CaBi₂O₄ [No. 12] was studied in the RPA on a reaction (on r2SCAN's orbitals, with some energies from r2SCAN+rVV10) (remark: from its rivals), where its average potential for lithium uptake down to 1.5 V in the random phase approximation equals 1.95 V. Mg₂InO₄ [No. 1] was studied in r2SCAN, where its volumetric mass density equals 4.90 g/cm^3, its decomposition energy (negative if stable) equals 104 meV atom⁻¹ and its atomisation energy per atom equals 4.71 eV atom⁻¹. ReCoCu₂AuGe [No. 51] was studied in r2SCAN, where its cell volume per atom equals 13.7 Å^3/atom. Ca₃Sb [No. 62] was studied in r2SCAN, where its computed band-gap energy equals 0.00 eV. Within r2SCAN+rVV10, the MoCr₂Mn₂ (107) surface [No. 139] is found to have a work function φ of 4.45 eV. ZnAuF₃ [No. 2] was studied in r2SCAN, where its cell volume per atom equals 13.2 Å^3/atom. Within r2SCAN, CuZnO2 [C2/m] is found to have a largest atom-resolved magnetic moment of 0.62 μB, a μ_0M of 0.00 T and a magnetic energy difference ΔE = E_other − E_FM (lowest-energy other order) of -15 meV per magnetic atom. Within r2SCAN, ZrRu2O5 [P21/c] is found to have a cell volume per atom of 11.2 Å^3/atom.